compound; system; theory; remark; result
the gas-phase reaction La(iBu)Cl2 → LaCl2 + iBu; -; a collision-limit estimate on r2SCAN-D4//PBE0-D3(BJ); not checked against measurements; "log10 of an upper bound on the high-pressure rate constant in s⁻¹ at 200 °C -9.3; log10 of an upper bound on the high-pressure rate constant in s⁻¹ at 300 °C -4.2; log10 of an upper bound on the high-pressure rate constant in s⁻¹ at 400 °C -0.7"
the gas-phase reaction NbCl5(NH3) → NbCl5 + NH3; -; a collision-limit estimate on ωB97M-V//PBE0-D3(BJ); not checked against measurements; "log10 of an upper bound on the high-pressure rate constant in s⁻¹ at 200 °C 4.2; log10 of an upper bound on the high-pressure rate constant in s⁻¹ at 300 °C 6.2; log10 of an upper bound on the high-pressure rate constant in s⁻¹ at 400 °C 7.6"
gas-phase reaction BiCl3 → BiCl2 + Cl; -; a collision-limit estimate on PBE0-D3(BJ); not checked against measurements; "log10 of an upper bound on the high-pressure rate constant in s⁻¹ at 200 °C -16.2; log10 of an upper bound on the high-pressure rate constant in s⁻¹ at 300 °C -10.4; log10 of an upper bound on the high-pressure rate constant in s⁻¹ at 400 °C -6.3"
gas-phase reaction GeCpMe3 → GeCpMe2 + Me; -; a collision-limit estimate on CCSD(T)//PBE0-D3(BJ); not checked against measurements; "log10 of an upper bound on the high-pressure rate constant in s⁻¹ at 200 °C -18.3; log10 of an upper bound on the high-pressure rate constant in s⁻¹ at 300 °C -11.8; log10 of an upper bound on the high-pressure rate constant in s⁻¹ at 400 °C -7.3"
the gas-phase reaction ZrCp2(OtBu)2 → ZrCp2(OtBu) + OtBu; -; a collision-limit estimate on ωB97M(2)//PBE0-D3(BJ); not checked against measurements; "log10 of an upper bound on the high-pressure rate constant in s⁻¹ at 200 °C -24.0; log10 of an upper bound on the high-pressure rate constant in s⁻¹ at 300 °C -16.2; log10 of an upper bound on the high-pressure rate constant in s⁻¹ at 400 °C -10.7"
gas-phase reaction AlMe2Cl(CO) → AlMe2Cl + CO; -; a collision-limit estimate on PBE0-D3(BJ); "not checked against measurements; at the collision or kT/h limit"; log10 of an upper bound on the high-pressure rate constant in s⁻¹ at 200 °C 13.0
gas-phase reaction GeCl3(NEtMe) → GeCl2(NEtMe) + Cl; -; a collision-limit estimate on ωB97M-V//PBE0-D3(BJ); not checked against measurements; "log10 of an upper bound on the high-pressure rate constant in s⁻¹ at 200 °C -23.4; log10 of an upper bound on the high-pressure rate constant in s⁻¹ at 300 °C -16.3; log10 of an upper bound on the high-pressure rate constant in s⁻¹ at 400 °C -11.3"
gas-phase reaction Zn(CH2SiMe3)Cl → ZnCl + CH2SiMe3; -; a collision-limit estimate on PBE0-D3(BJ); not checked against measurements; "log10 of an upper bound on the high-pressure rate constant in s⁻¹ at 200 °C -14.5; log10 of an upper bound on the high-pressure rate constant in s⁻¹ at 300 °C -8.6; log10 of an upper bound on the high-pressure rate constant in s⁻¹ at 400 °C -4.4"
gas-phase reaction Mo(OtBu)6 → Mo(OtBu)5 + OtBu; -; a collision-limit estimate on PBE0-D3(BJ); not checked against measurements; "log10 of an upper bound on the high-pressure rate constant in s⁻¹ at 200 °C 0.6; log10 of an upper bound on the high-pressure rate constant in s⁻¹ at 300 °C 4.2; log10 of an upper bound on the high-pressure rate constant in s⁻¹ at 400 °C 6.7"
gas-phase reaction SnH2(NMe2)2 → SnH(NMe2)2 + H; -; a collision-limit estimate on r2SCAN-D4//PBE0-D3(BJ); not checked against measurements; "log10 of an upper bound on the high-pressure rate constant in s⁻¹ at 200 °C -12.1; log10 of an upper bound on the high-pressure rate constant in s⁻¹ at 300 °C -7.0; log10 of an upper bound on the high-pressure rate constant in s⁻¹ at 400 °C -3.4"
gas-phase reaction Hf(NH2)(NMe2)3 → Hf(NH2)(NMe2)2 + NMe2; -; a collision-limit estimate on ωB97M-V//PBE0-D3(BJ); not checked against measurements; "log10 of an upper bound on the high-pressure rate constant in s⁻¹ at 200 °C -23.6; log10 of an upper bound on the high-pressure rate constant in s⁻¹ at 300 °C -16.1; log10 of an upper bound on the high-pressure rate constant in s⁻¹ at 400 °C -10.9"
gas-phase reaction BMe2(OEt) → BMe(OEt) + Me; -; a collision-limit estimate on CCSD(T)//PBE0-D3(BJ); not checked against measurements; "log10 of an upper bound on the high-pressure rate constant in s⁻¹ at 200 °C -27.9; log10 of an upper bound on the high-pressure rate constant in s⁻¹ at 300 °C -19.7; log10 of an upper bound on the high-pressure rate constant in s⁻¹ at 400 °C -14.0"
gas-phase reaction Zr(NMe2)3(dmp) → Zr(NMe2)3 + dmp; dmp: 3-dimethylaminopropyl; a collision-limit estimate on r2SCAN-D4//PBE0-D3(BJ); not checked against measurements; "log10 of an upper bound on the high-pressure rate constant in s⁻¹ at 200 °C -12.4; log10 of an upper bound on the high-pressure rate constant in s⁻¹ at 300 °C -6.4; log10 of an upper bound on the high-pressure rate constant in s⁻¹ at 400 °C -2.3"
gas-phase reaction TiCl3(NHEt) → TiCl3 + NHEt; -; a collision-limit estimate on ωB97M-V//PBE0-D3(BJ); "not checked against measurements; unsure, as CCSD(T) disagrees"; "log10 of an upper bound on the high-pressure rate constant in s⁻¹ at 200 °C -14.0; log10 of an upper bound on the high-pressure rate constant in s⁻¹ at 300 °C -8.3; log10 of an upper bound on the high-pressure rate constant in s⁻¹ at 400 °C -4.2"
gas-phase reaction Si(OEt)4 → Si(OEt)3 + OEt; -; a collision-limit estimate on PBE0-D3(BJ); not checked against measurements; "log10 of an upper bound on the high-pressure rate constant in s⁻¹ at 200 °C -32.1; log10 of an upper bound on the high-pressure rate constant in s⁻¹ at 300 °C -22.7; log10 of an upper bound on the high-pressure rate constant in s⁻¹ at 400 °C -16.1"
the gas-phase reaction As(NMe2)3 → As(NMe2)2 + NMe2; -; a collision-limit estimate on r2SCAN-D4//PBE0-D3(BJ); not checked against measurements; "log10 of an upper bound on the high-pressure rate constant in s⁻¹ at 200 °C -2.7; log10 of an upper bound on the high-pressure rate constant in s⁻¹ at 300 °C 1.3; log10 of an upper bound on the high-pressure rate constant in s⁻¹ at 400 °C 4.1"
gas-phase reaction Si(NMe2)3(OAc) → Si(NMe2)3 + OAc; -; a collision-limit estimate on r2SCAN-D4//PBE0-D3(BJ); not checked against measurements; "log10 of an upper bound on the high-pressure rate constant in s⁻¹ at 200 °C -31.1; log10 of an upper bound on the high-pressure rate constant in s⁻¹ at 300 °C -22.1; log10 of an upper bound on the high-pressure rate constant in s⁻¹ at 400 °C -15.7"
gas-phase reaction Hf(MeCp)Et3 → Hf(MeCp)Et2 + Et; -; a collision-limit estimate on PBE0-D3(BJ); not checked against measurements; "log10 of an upper bound on the high-pressure rate constant in s⁻¹ at 200 °C -12.4; log10 of an upper bound on the high-pressure rate constant in s⁻¹ at 300 °C -6.7; log10 of an upper bound on the high-pressure rate constant in s⁻¹ at 400 °C -2.8"
gas-phase reaction MgCl(SMe) → MgCl + SMe; -; a collision-limit estimate on PBE0-D3(BJ); not checked against measurements; "log10 of an upper bound on the high-pressure rate constant in s⁻¹ at 200 °C -15.3; log10 of an upper bound on the high-pressure rate constant in s⁻¹ at 300 °C -9.6; log10 of an upper bound on the high-pressure rate constant in s⁻¹ at 400 °C -5.6"
the gas-phase reaction Ru(CO)5 → Ru(CO)4 + CO; -; a collision-limit estimate on r2SCAN-D4//PBE0-D3(BJ); not checked against measurements; "log10 of an upper bound on the high-pressure rate constant in s⁻¹ at 200 °C 1.9; log10 of an upper bound on the high-pressure rate constant in s⁻¹ at 300 °C 4.8; log10 of an upper bound on the high-pressure rate constant in s⁻¹ at 400 °C 6.8"
the gas-phase reaction W(NtBu)2(OtBu)2 → W(NtBu)2(OtBu) + OtBu; -; a collision-limit estimate on r2SCAN-D4//PBE0-D3(BJ); not checked against measurements; "log10 of an upper bound on the high-pressure rate constant in s⁻¹ at 200 °C -25.0; log10 of an upper bound on the high-pressure rate constant in s⁻¹ at 300 °C -16.8; log10 of an upper bound on the high-pressure rate constant in s⁻¹ at 400 °C -11.0"
gas-phase reaction AlH2(NHMe) → AlH2 + NHMe; -; a collision-limit estimate on ωB97M(2)//PBE0-D3(BJ); not checked against measurements; "log10 of an upper bound on the high-pressure rate constant in s⁻¹ at 200 °C -28.9; log10 of an upper bound on the high-pressure rate constant in s⁻¹ at 300 °C -20.6; log10 of an upper bound on the high-pressure rate constant in s⁻¹ at 400 °C -14.9"
gas-phase reaction CuCp(PH3) → CuCp + PH3; -; a collision-limit estimate on ωB97M(2)//PBE0-D3(BJ); not checked against measurements; "log10 of an upper bound on the high-pressure rate constant in s⁻¹ at 200 °C -4.1; log10 of an upper bound on the high-pressure rate constant in s⁻¹ at 300 °C -0.2; log10 of an upper bound on the high-pressure rate constant in s⁻¹ at 400 °C 2.5"
gas-phase reaction Ta(NtBu)Br3 → Ta(NtBu)Br2 + Br; -; a collision-limit estimate on PBE0-D3(BJ); not checked against measurements; "log10 of an upper bound on the high-pressure rate constant in s⁻¹ at 200 °C -27.4; log10 of an upper bound on the high-pressure rate constant in s⁻¹ at 300 °C -19.5; log10 of an upper bound on the high-pressure rate constant in s⁻¹ at 400 °C -14.0"
gas-phase reaction [Zr(NH2)4]2 → 2 Zr(NH2)4; -; a collision-limit estimate on PBE0-D3(BJ); not checked against measurements; "log10 of an upper bound on the high-pressure rate constant in s⁻¹ at 200 °C 4.6; log10 of an upper bound on the high-pressure rate constant in s⁻¹ at 300 °C 7.5; log10 of an upper bound on the high-pressure rate constant in s⁻¹ at 400 °C 9.5"
the gas-phase reaction HfPh4 → HfPh3 + Ph; -; a collision-limit estimate on ωB97M(2)//PBE0-D3(BJ); not checked against measurements; "log10 of an upper bound on the high-pressure rate constant in s⁻¹ at 200 °C -23.1; log10 of an upper bound on the high-pressure rate constant in s⁻¹ at 300 °C -15.5; log10 of an upper bound on the high-pressure rate constant in s⁻¹ at 400 °C -10.2"
gas-phase reaction Hf(NMe2)3(OSiMe3) → Hf(NMe2)3 + OSiMe3; -; a collision-limit estimate on ωB97M-V//PBE0-D3(BJ); not checked against measurements; "log10 of an upper bound on the high-pressure rate constant in s⁻¹ at 200 °C -45.9; log10 of an upper bound on the high-pressure rate constant in s⁻¹ at 300 °C -34.4; log10 of an upper bound on the high-pressure rate constant in s⁻¹ at 400 °C -26.4"
gas-phase reaction BiEt → Bi + Et; -; a collision-limit estimate on r2SCAN-D4//PBE0-D3(BJ); not checked against measurements; "log10 of an upper bound on the high-pressure rate constant in s⁻¹ at 200 °C 1.4; log10 of an upper bound on the high-pressure rate constant in s⁻¹ at 300 °C 4.0; log10 of an upper bound on the high-pressure rate constant in s⁻¹ at 400 °C 5.9"
the gas-phase reaction LaCp2(NHMe) → LaCp2 + NHMe; -; a collision-limit estimate on ωB97M-V//PBE0-D3(BJ); not checked against measurements; "log10 of an upper bound on the high-pressure rate constant in s⁻¹ at 200 °C -22.8; log10 of an upper bound on the high-pressure rate constant in s⁻¹ at 300 °C -15.6; log10 of an upper bound on the high-pressure rate constant in s⁻¹ at 400 °C -10.6"
the gas-phase reaction Ga(iBu)3 → Ga(iBu)2 + iBu; -; a collision-limit estimate on ωB97M-V//PBE0-D3(BJ); not checked against measurements; "log10 of an upper bound on the high-pressure rate constant in s⁻¹ at 200 °C -12.3; log10 of an upper bound on the high-pressure rate constant in s⁻¹ at 300 °C -6.3; log10 of an upper bound on the high-pressure rate constant in s⁻¹ at 400 °C -2.1"
the gas-phase reaction GeMe3(Me-amd) → GeMe3 + Me-amd; Me-amd: N,N'-dimethylacetamidinato; a collision-limit estimate on ωB97M-V//PBE0-D3(BJ); "not checked against measurements; unsure, as CCSD(T) disagrees"; "log10 of an upper bound on the high-pressure rate constant in s⁻¹ at 200 °C -16.3; log10 of an upper bound on the high-pressure rate constant in s⁻¹ at 300 °C -9.9; log10 of an upper bound on the high-pressure rate constant in s⁻¹ at 400 °C -5.4"
gas-phase reaction GeH3(NiPr2) → GeH3 + NiPr2; -; a collision-limit estimate on ωB97M-V//PBE0-D3(BJ); not checked against measurements; "log10 of an upper bound on the high-pressure rate constant in s⁻¹ at 200 °C -12.4; log10 of an upper bound on the high-pressure rate constant in s⁻¹ at 300 °C -7.0; log10 of an upper bound on the high-pressure rate constant in s⁻¹ at 400 °C -3.2"